Computed values

Formula; Symmetry; Case; Functional; Remark; Result
elementary step SiCl3CH3* + * → CH3* + SiCl3* on Ni(111); -; -; optB88-vdW//rev-vdW-DF2; "the same calculation in rev-vdW-DF2 missed its lab check; the path may rise further; only an estimate, as no saddle converged; further bonds break past the saddle"; "transition-state energy relative to the adsorbed reactant 0.37 eV; saddle-point energy with respect to the gaseous reactant -0.24 eV"
amorphous gallium-zinc oxide (1:5 Ga:Zn); -; "Zn atom (bonded to 4 O; 4.00 Å from the defect) (the lower in shift of 2 such) at an O vacancy holding one H (charge -1; as H on metal; the missing O was bonded to 1 Ga and 3 Zn; nearest metals Zn at 1.4 Å, Zn at 1.9 Å, Zn at 2.0 Å, Ga at 2.3 Å and Zn at 3.3 Å)"; r2SCAN meta-GGA; "not checked against measurements; a learned potential made the glass; it may ionize in a larger cell; metals trap two of the electrons, and in HSE06 such forms are almost never as stable as charge +1; without the cell's charged background, about 0.2 eV higher per unit of positive charge; with the core hole its sign may differ"; "Zn 1s binding energy shift in the initial-state approximation, relative to the Zn mean in the pristine film -0.31 eV; Zn 1s BE shift (initial state only, same atom, defective minus pristine) -0.07 eV"
wurtzite AlN alloyed with Zn and Zr at 16.7% and 16.7% of the cation sites, respectively; -; (0001) thin film under -3% biaxial strain, one quasirandom Al32Zn8Zr8N48 supercell; r²SCAN+rVV10; -; "ρ 4.397 g/cc; effective polar phonon frequency for E ⊥ c 597 cm^-1; effective polar phonon frequency for E ∥ c 507 cm^-1"
amorphous TiO2 with 4.1 OH per nm²; -; inhibitor layer of aniline (bound by aniline + OH* → C6H6N* + H2O), 1.46 nm² cell, 0.7 molecules per nm²; r²SCAN+rVV10; one patch of a glass that a learned potential made; "highest occupied level of the slab relative to vacuum -5.87 eV; energy of the slab's lowest empty electronic level with the vacuum level at zero -4.60 eV"
abstraction reaction SiH4 + O → SiH3 + OH in the gas phase; -; -; transition-state theory with Eckart tunneling on ωB97M-V//ωB97X-D3(BJ); a structure keeps a stray imaginary mode; "log10 of the fraction of collisions leading to reaction at 100 °C (high-pressure limit) -2.2; log10 of the fraction of collisions leading to reaction at 200 °C (high-pressure limit) -2.0; log10 of the fraction of collisions leading to reaction at 300 °C (high-pressure limit) -1.9; log10 of the fraction of collisions leading to reaction at 400 °C (high-pressure limit) -1.8"
Ru(tmm)(CO)3 adsorbed on Ru(10-15); -; tmm: trimethylenemethane; rev-vdW-DF2; -; "minimum Ru-Ru bond length between adsorbate and surface 2.71 Å; nearest surface Ru distance from adsorbate C 2.00 Å; nearest surface Ru distance from adsorbate O 2.24 Å; longest intra-adsorbate Ru-C bond length 2.23 Å; longest intra-adsorbate C-C bond length 1.49 Å; longest intra-adsorbate C-O bond length 1.27 Å"
TiAl3; I4/mmm; vacancy-mediated hafnium diffusion, on the Al sublattice, in a pair with one Al vacancy; RPBE on r²SCAN geometries; "not checked against measurements; the host rearranges differently round the pair and the lone vacancy"; vacancy–solute binding energy, positive for attraction 0.61 eV
tetragonal BaTiO3; P4mm; interstitial nitrogen atom (N_i); HSE06 hybrid DFT; "the perfect host is probably unstable at 0 K; a lower state may be missing; the host's gap is unsure; this method missed its lab check"; "transition level ε(+3/+2) measured from the VBM 1.30 eV; transition level ε(+3/+2) measured down from the CBM 2.06 eV; transition level ε(+2/0) measured from the VBM 1.91 eV; transition level ε(+2/0) measured down from the CBM 1.46 eV; transition level ε(0/−1) measured from the VBM 2.41 eV; transition level ε(0/−1) measured down from the CBM 0.96 eV"
H-covered Ge(110) surface, apart from the reacting sites; -; reaction Sb(CH3)3(g) → Sb(CH3)2* + CH3* (dissociative adsorption) at two bonded surface atoms (bare Ge and bare Ge), periodic surface cell, 1.36 nm²; r²SCAN+rVV10; -; "product-state bond length of the newly formed Sb–Ge bond 2.68 Å; product-state bond length of the newly formed C–Ge bond 1.97 Å"
orthorhombic Sb2Se3; Pnma; carbon incorporated on the antimony sublattice (C_Sb), 4c Wyckoff site, 5 Se neighbors, mean distance 2.84 Å; r²SCAN+rVV10; -; "shortest C–Se bond length, q = +1 1.86 Å; carbon displacement from the lattice site in the +1 charge state 1.35 Å; shortest C–Se bond length, q = 0 1.90 Å; carbon displacement from the lattice site in the 0 charge state 1.20 Å; shortest C–Se bond length, q = -1 1.90 Å; carbon displacement from the lattice site in the -1 charge state 0.93 Å"
wurtzite GaN; -; arsenic incorporated on the nitrogen sublattice neighboring a missing gallium atom (As_N–V_Ga), total magnetic moment 1 μB for q = 0 and 0 μB for q = -1; r2SCAN meta-GGA; "the same atoms are lower as another defect; it has rearranged away from the named sites; one vibration describes it poorly; one charge is never the lowest (negative U); from an extrapolated curve; such values missed their lab check"; Huang–Rhys factor for lattice relaxation after the charge-state change 0 → -1, evaluated in charge state -1 110
F-terminated Si(100)-(2×1), one F per dimer atom; -; etch step (*Si)2(*SiF)Si• + F2(g) → (*Si)2(*SiF)SiF + F(g) (the dangling bond taking F from F2), 1.18 nm^2 surface supercell; r²SCAN+rVV10; "not checked against measurements; other bonds change too; the path was followed in a higher electronic state"; "E(adsorbed products) − E(separated reactants) -7.78 eV; E_des(product) 3.74 eV"
rock-salt AlN co-doped with 33.3 at.% Ca and 16.7 at.% V (cation basis); -; 0 GPa, Al24Ca16V8N48 quasirandom supercell, single configuration; DFT (PBEsol); the same calculation in r2SCAN+rVV10 missed its lab check; ΔE vs. wurtzite (B4) 61.1 meV per formula unit
Cu native-oxide surrogate, Cu2O(100) with 5.6 bridging OH per square nanometer; -; reaction O-H* + RuCp2 → O-Ru(C5H5)* + CpH (RuCp2 = bis(cyclopentadienyl)ruthenium), surface cell area 1.43 nm², p = 10 Pa; transition-state theory on HSE06-D3(BJ)//r²SCAN+rVV10; "r2SCAN+rVV10 missed its lab check on sticking probabilities; with estimated vibrations"; base-10 logarithm of the unimolecular rate constant from the adsorbed state in s⁻¹ at 250 °C -9.1
the gas-phase dissociation WOCl4(PMe3) → WOCl4 + PMe3; -; -; B2GP-PLYP-D3(BJ)//ωB97X-D3(BJ); not checked against measurements; bond dissociation energy at 0 K 1.31 eV
Si3N4 (amorphous, surface F: 4.3 nm⁻², surface NH: 4.3 nm⁻²); -; "etch step (*N)2SiF2 + FNO(g) → (*N)SiF3 + *N(NO) (FNO breaking the Si-N back bond; once the site has reacted with 1 HF), fourfold-coordinated Si, initially 1.58/1.58 Å from its F neighbors and 1.72/1.74 Å from its N neighbors, 1.72 Å bond dissociates, 1.16 nm² simulation cell"; RPBE//r²SCAN+rVV10; "not checked against measurements; its edge-sharing tetrahedra may be unusually reactive; one patch of a glass that a learned potential made; one site of one small amorphous model; the surface is metastable, as it has a lower form"; product energy minus the sum of the isolated reactant energies -0.34 eV